PBEsol (partly with r²SCAN force constants) + T-matrix and Boltzmann transport gives Sr replacing Al in alpha-aluminum oxide (RTA at 300 K, 1×10²⁰ cm⁻³ defects in the -1 charge state, Sr displaced from the lattice site on relaxation, without phonon–carrier scattering) (remark: the same calculation in r2SCAN missed its lab check on dopants that give free carriers; the defect's scattering is probably a little low) a phonon frequency (below which 50% of the heat is carried) of 4.4 THz and a phonon mean free path (below which 50% of the heat is carried) of 38 nm.

HSE06 (partly with r²SCAN force constants) + T-matrix and Boltzmann transport gives Zr replacing C in 4H-silicon carbide (4H, C(k) site, q = +2, off-center Zr, no phonon-carrier scattering, n_def = 1×10²⁰ cm⁻³, BTE-RTA at 300 K) (remark: the same calculation in r2SCAN missed its lab check on dopants that give free carriers; the defect's scattering is probably a little low; from a small supercell, whose images affect the defect strongly) a phonon frequency (below which 50% of the heat is carried) of 2.1 THz and a phonon mean free path (below which 50% of the heat is carried) of 2400 nm.

PBEsol (partly with r²SCAN force constants) + T-matrix and Boltzmann transport gives As at an interstitial site in cubic boron nitride (charge state +3, free-carrier scattering neglected, defect concentration 1 × 10²⁰ cm⁻³, T = 300 K, RTA) (remark: the same calculation in r2SCAN missed its lab check on dopants that give free carriers; the defect's scattering is probably a little low) a phonon frequency (below which 50% of the heat is carried) of 4.7 THz and a phonon mean free path (below which 50% of the heat is carried) of 310 nm.

HSE06 (partly with r²SCAN force constants) + T-matrix and Boltzmann transport predicts that Cr replacing Zn in indium gallium zinc oxide (R3m) (ordered host, defect charge +2, spin moment 2 μB per defect, carrier scattering of phonons omitted, defect density 1E20/cm³, 300 K, single-mode RTA) (remark: the same calculation in r2SCAN missed its lab check on dopants that give free carriers; the defect's scattering is probably a little low; leaves out scattering by the defect's spin or reorientation; the real, disordered material conducts heat much less well) has a phonon frequency (below which 50% of the heat is carried) of 1.5 THz and a phonon mean free path (below which 50% of the heat is carried) of 220 nm.

PBEsol (partly with r²SCAN force constants) + T-matrix and Boltzmann transport predicts that S on C's site in C (Fd-3m) (charge +2, no free-carrier scattering, 1e20 defects/cm³, 300 K, relaxation-time approximation) (remark: the same calculation in r2SCAN missed its lab check on dopants that give free carriers; from a small supercell, whose images affect the defect strongly) has a phonon frequency (below which 50% of the heat is carried) of 7.1 THz and a phonon mean free path (below which 50% of the heat is carried) of 1200 nm.

HSE06 (partly with r²SCAN force constants) + T-matrix and Boltzmann transport gives Sb replacing Ga in gallium(III) nitride (charge state 0, defect concentration 1×10²⁰ cm⁻³, T = 300 K, within the RTA) (remark: the same calculation in r2SCAN missed its lab check) a phonon frequency (below which 50% of the heat is carried) of 1.8 THz and a phonon mean free path (below which 50% of the heat is carried) of 630 nm.

PBEsol (partly with r²SCAN force constants) + T-matrix and Boltzmann transport predicts that a substitutional S dopant in germanium (net charge +1, 1 unpaired e⁻, 1E20 defects/cc, temperature 300 K, relaxation-time approx., free-carrier scattering omitted) (remark: the same calculation in r2SCAN missed its lab check on dopants that give free carriers; leaves out scattering by the defect's spin or reorientation; from a small supercell, whose images affect the defect strongly; the host's gap nearly or wholly closes in this functional; sensitive to a small gap between the defect's levels) has a phonon frequency (below which 50% of the heat is carried) of 1.0 THz and a phonon mean free path (below which 50% of the heat is carried) of 570 nm.

PBEsol (partly with r²SCAN force constants) + T-matrix and Boltzmann transport gives Pt replacing Si in zinc-blende Ge0.5Si0.5 (F-43m) (RTA, T = 300 K, defect concentration 1×10²⁰ cm⁻³, charge state 0, ordered model) (remark: the same calculation in r2SCAN missed its lab check; may not be converged in the phonon mesh; rough, as its electronic state depends on the k-points; the real, disordered material conducts heat much less well; rough, as an atom is too loosely held to be harmonic; the force constants are rough) a phonon frequency (below which 50% of the heat is carried) of 3.1 THz and a phonon mean free path (below which 50% of the heat is carried) of 29 nm.

PBEsol (partly with r²SCAN force constants) + T-matrix and Boltzmann transport gives Bi on In's site in zinc-blende InP (F-43m) (neutral, 1e20 defects/cm³, 300 K, relaxation-time approximation) (remark: the same calculation in r2SCAN missed its lab check; from a small supercell, whose images affect the defect strongly) a phonon frequency (below which 50% of the heat is carried) of 1.0 THz and a phonon mean free path (below which 50% of the heat is carried) of 150 nm.

PBEsol (partly with r²SCAN force constants) + T-matrix and Boltzmann transport gives Ni at an interstitial site in cubic boron arsenide (F-43m) (charge state 0, defect concentration 1×10²⁰ cm⁻³, T = 300 K, within the RTA) (remark: the same calculation in r2SCAN missed its lab check) a phonon frequency (below which 50% of the heat is carried) of 4.8 THz and a phonon mean free path (below which 50% of the heat is carried) of 160 nm.

r²SCAN + T-matrix and Boltzmann transport gives Zr replacing Al in aluminum nitride (charge state q = 0, spin S = 1/2, defect density 1×10²⁰ cm⁻³, relaxation time approximation at 300 K) (remark: this method missed its lab check; leaves out scattering by the defect's spin or reorientation; the change in the bonds probably reaches beyond the atoms calculated; the force constants are rough) a phonon frequency (below which 50% of the heat is carried) of 7.5 THz and a phonon mean free path (below which 50% of the heat is carried) of 35 nm.

PBEsol (partly with r²SCAN force constants) + T-matrix and Boltzmann transport predicts that Mg replacing Ga in gallium antimonide (charge state -1, free-carrier scattering neglected, defect concentration 1 × 10²⁰ cm⁻³, T = 300 K, RTA) (remark: the same calculation in r2SCAN missed its lab check on dopants that give free carriers; the defect's scattering is probably a little low; the host's gap nearly or wholly closes in this functional) has a phonon frequency (below which 50% of the heat is carried) of 0.96 THz and a phonon mean free path (below which 50% of the heat is carried) of 330 nm.

HSE06 (partly with r²SCAN force constants) + T-matrix and Boltzmann transport gives Mo replacing B in zinc-blende boron phosphide (F-43m) (300 K, defect conc. 1E20/cm3, q = +1, 2 unpaired e⁻, relaxation-time approx., excl. free-carrier scattering) (remark: the same calculation in r2SCAN missed its lab check on dopants that give free carriers; leaves out scattering by the defect's spin or reorientation; from a small supercell, whose images affect the defect strongly) a phonon frequency (below which 50% of the heat is carried) of 5.0 THz and a phonon mean free path (below which 50% of the heat is carried) of 120 nm.

PBEsol (partly with r²SCAN force constants) + T-matrix and Boltzmann transport gives V_In in cubic indium(III) oxide (In site with C2 symmetry, charge state -3, free-carrier scattering neglected, defect concentration 1 × 10²⁰ cm⁻³, at 300 K, within the RTA) (remark: the same calculation in r2SCAN missed its lab check on dopants that give free carriers; the defect's scattering is probably a little low; the change in the bonds probably reaches beyond the atoms calculated; a lower structure may have been missed; this charge state may not be the stable one) a phonon frequency (below which 50% of the heat is carried) of 1.2 THz and a phonon mean free path (below which 50% of the heat is carried) of 160 nm.

HSE06 (partly with r²SCAN force constants) + T-matrix and Boltzmann transport predicts that interstitial C in diamond cubic Si (Fd-3m) (charge +1, 1 unpaired electron, no free-carrier scattering, 1e20 defects/cm³, 300 K, relaxation-time approximation) (remark: the same calculation in r2SCAN missed its lab check on dopants that give free carriers; leaves out scattering by the defect's spin or reorientation; from a small supercell, whose images affect the defect strongly) has a phonon frequency (below which 50% of the heat is carried) of 1.5 THz and a phonon mean free path (below which 50% of the heat is carried) of 1300 nm.